compound  space group  method  real part of the relative permittivity at 633 nm  imaginary part of the dielectric function at 633 nm
In₄Zr₃Li  P4/mmm  DFT-r2SCAN  3.5  20
BaRh5Sb2  Immm  DFT-r2SCAN  -6.5  22
Al₂PdMgSc₄  R-3m  DFT-r2SCAN  -2.2  19
In₂ZnCa₂  C2/m  DFT-r2SCAN  -7.2  18
Al₄PtLa  Cmcm  DFT-r2SCAN  -4.7  21
PtIrMg₂  Fm-3m  DFT-r2SCAN  -13  18
Ni₂₀Ti₃B₆  Fm-3m  DFT-r2SCAN  -3.6  32
Mn₃CrV₂  P4/mmm  DFT-r2SCAN  1.7  22
Al₃Cu₂Co  P4/mmm  DFT-r2SCAN  -1.6  27
MgZr2Ir2  P4/mbm  DFT-r2SCAN  4.0  17
Al₅GaRh₆  Cmmm  DFT-r2SCAN  1.5  14
RuCo₃Y₂  R-3m  DFT-r2SCAN  0.14  24